DFT results

crystal & space group & system & theory & remark & surface energy σ [J/m^2] & lab value \\
\hline
ordered Ta$_{0.5}$Nb$_{0.5}$P (100) & Imm2 & 8.3 Å thick film & PBE & - & 2.7 & - \\
Fe2Ni & P-3m1 & (10-10) surface, 10.1 Å film & LDA & - & 2.8 & - \\
face-centered cubic Co (001) & - & 3.5 Å thick film & WC & doubtful: it includes the strain energy of another functional's geometry & 2.8 & Co (Fm-3m): mean surface energy 2.282 J/m² (high temperature, near melting point) \\
ordered Hg$_{0.5}$Zn$_{0.5}$O (11$\bar{2}$0) & P3m1 & 3.4 Å thick film & r²SCAN+D4 & doubtful & 0.5 & - \\
WP (100) & I4$_{1}$md & 4.8 Å thick film & PET-OMat-S (machine-learned potential) & - & 2.3 & - \\
W2Mo & I4/mmm & (001) surface, 9.4 Å film & MACE-MPA-0 (machine-learned potential) & - & 4.0 & - \\
ordered Hf$_{0.5}$Ti$_{0.5}$Ge (010) & Amm2 & 5.7 Å thick film & PBEsol & - & 1.8 & - \\
MgV$_{2}$O$_{6}$ (110) & C2/m & 13.0 Å thick film & PBEsol & - & 0.6 & - \\